First-principles data

r²SCAN predicts that a (100) slab of orthorhombic BaMgY₂O₅ (Immm, No. 71) (7.5 Å film) has a conduction band minimum below the vacuum level of 1.26 eV.